Simulation summary

[LAK on r²SCAN geometries] low-density non-crystalline InGaZnO4 (mass density 5.53 g/cm³), O atom (bonded to 3 In and 1 Zn; 2.75 Å from the defect) at an O vacancy holding one H (charge +1; as H on metal; the missing O was bonded to 4 In; nearest metals In at 2.2 Å, In at 2.3 Å, In at 2.5 Å, In at 2.5 Å and Ga at 3.5 Å) (remark: such values missed their lab check; a learned potential made the glass): nuclear quadrupole coupling constant C_Q of ¹⁷O = -2.49 MHz